DFT results

At the PBEsol (partly with r2SCAN force constants) + T-matrix and Boltzmann transport level, the Sb_Si defect in 3C-SiC (defect charge +1, concentration 1e20 cm⁻³, carrier-phonon scattering not included) (remark: the same calculation in r2SCAN missed its lab check on dopants that give free carriers; the defect's scattering is probably a little low; from a small supercell, whose images affect the defect strongly) shows a mean phonon-defect scattering rate (2 THz) of 1.3 ns⁻¹, a mean phonon-defect scattering rate (3 THz) of 13 ns⁻¹, a mean phonon-defect scattering rate (4 THz) of 160 ns⁻¹, a mean phonon-defect scattering rate (6 THz) of 150 ns⁻¹, a mean phonon-defect scattering rate (8 THz) of 75 ns⁻¹ and a mean phonon-defect scattering rate (12 THz) of 60 ns⁻¹.

According to harmonic transition-state theory on rev-vdW-DF2, Al(N(CH3)2)2* + RuCl4* → Al(N(CH3)2)2Cl* + RuCl3* on the Al-terminated RuAl(100) surface (remark: this method missed its lab check on barriers; close to its periodic image, so may depend on the cell's size) has a log10 of the forward rate constant in s⁻¹ (200 °C, per site at unit coverages) of 11.6, a log10 of the forward rate constant in s⁻¹ (300 °C, per site at unit coverages) of 11.7 and a log10 of the forward rate constant in s⁻¹ (400 °C, per site at unit coverages) of 11.9.

At the transition-state theory on optB88-vdW//r2SCAN+rVV10 level, phenylphosphonic acid adsorbed on bare (111) face of copper (lateral cell area 0.88 nm², under 10 Pa of gas) (remark: not checked against measurements) shows a log10 of the equilibrium fractional coverage by the intact molecule, ignoring reactions (250 °C) of -2.5.

According to rev-vdW-DF2, cyclo[CH2CH2CH2CH2CH2CH2CH2CH] adsorbate on the Si-terminated PtSi(011) facet (axes b < a < c) has a shortest bond from adsorbate C to surface Si of 1.92 Å and a longest C-C bond length within the adsorbate of 1.54 Å.

At the r2SCAN+rVV10//rev-vdW-DF2 level, the reaction SiH2I2* → SiH2I* + I* on Si-terminated CoSi2(111) precovered with 16.1 Si per nm² (1.12 nm² cell) (remark: not checked against measurements) shows a reaction energy (each species adsorbed separately) of -1.27 eV.

At the harmonic transition-state theory on RPBE//rev-vdW-DF2 level, the transfer of one hydrogen atom from adsorbed N2H4 to the Mo/N-terminated β-Mo2N(001) surface to leave adsorbed NH2NH shows a log10 of the forward rate constant in s⁻¹ (200 °C) of 8.0, a log10 of the forward rate constant in s⁻¹ (300 °C) of 8.9, a log10 of the forward rate constant in s⁻¹ (400 °C) of 9.5, a log10 of the backward rate constant in s⁻¹ (300 °C, per site at unit coverages) of 3.2 and a log10 of the reaction probability per collision from the gas (300 °C) of -1.7.

At the HSE06-D3(BJ)//r2SCAN+rVV10 level, the reaction RuCp2 → Ru(C5H5)* + C5H5* (with further changes of bonds, opening one of the surface's Si-Si bonds; RuCp2 = bis(cyclopentadienyl)ruthenium) on H-capped silicon (100)-(2×1) surface, one H on each atom of the dimers (1.18 nm² surface unit cell) (remark: r2SCAN+rVV10 missed its lab check on barriers; a higher saddle may lie on the way; other bonds change too; the saddle covers only part of the step) shows an activation barrier (from the adsorbed state) of 2.57 eV and a transition-state energy (relative to the separated reactants) of 1.89 eV.

According to r2SCAN+rVV10, the reaction OH* + EtOH → OEt* + H2O (EtOH = ethanol) on amorphous TiO2 with 4.1×10¹⁴ OH/cm² (1.46 nm² surface unit cell) (remark: one patch of a glass that a learned potential made; the saddle may be that of another motion) has a Bader charge of the reacting H atom at the transition state of 0.61 e.